We ran r²SCAN on the point defect W<sub>Zn</sub> (site 2 of 2) in α-zinc orthovanadate (1 in every 6 substituted) (remark: doubtful) and found that its max. atomic spin moment m<sub>s</sub> is 0.882 Bohr magnetons.
We ran EAM (force field) on Cu5AgAl9 (space group C2) and found that its isotropic aggregate V<sub>S</sub> is 2.651 km s⁻¹ and its Θ<sub>D</sub> (elastic) is 358.0 K.
We ran HSE on the (11-20) surface of PdCuSn2 (space group P-3m1) (8.2 Å film) (remark: doubtful: it includes the strain energy of another functional's geometry) and found that its surface energy is 1.02 J/m².
When the (1 0 0) face of tetragonal In2 Rh2 Zn1 (space group P4/mbm) (13.0 Å thick) is calculated with GGA-PBEsol, the electronic DOS in a window of about ±0.2 eV centered on the Fermi energy is 0.477 states/eV per atom.
When the (0 0 1) face of cubic Ba1 Pd1 Sn1 (space group P2<sub>1</sub>3) (7.1 Å thick) is calculated with HISS, the computed band gap is 0.00 eV.
When triclinic B8 Co4 Fe1 Pd3 (space group P1) is calculated with PET-OMat-S (machine-learned potential), the E<sub>f</sub> is -0.14 eV per atom.
We ran rev-vdW-DF2 on tetragonal Nb4 Rh1 Ti4 (space group I4/mmm) and found that its electronic DOS in a window of about ±0.4 eV centered on the Fermi energy is 1.369 states/eV per atom.
We ran r²SCAN on the neutral point defect Cu<sub>Ge</sub> in wurtzite-stannite Cu<sub>2</sub>MnGeS<sub>4</sub> (simulation box of 32 atoms) and found that its average outward displacement of the defect's nearest neighbors is 0.018 Å and its maximum atomic displacement in the host lattice is 0.089 Å.
When tetragonal Hf1 O4 W1 (space group I4<sub>1</sub>md) is calculated with HSE (remark: doubtful: it includes the strain energy of another functional's geometry), the E<sub>f</sub> is -2.55 eV per atom.
We ran GGA-PBEsol on the point defect Ag<sub>Pt</sub> in hexagonal Ca1 P1 Pt1 (space group P-6m2) (25% Ag-doped) and found that its electronic DOS in a window of about ±0.4 eV centered on the Fermi energy is 0.355 states/eV per atom.
When the point defect N<sub>As</sub> in SC16 gallium arsenide (space group Pa-3) (1 in every 16 substituted) is calculated with GGA-PBEsol, the substitutional energy is 0.71 eV.
We ran r²SCAN on trigonal Mo1 N6 Ta5 (space group P31m) and found that its electronic DOS in a window of about ±0.4 eV centered on the Fermi energy is 0.282 states/eV per atom.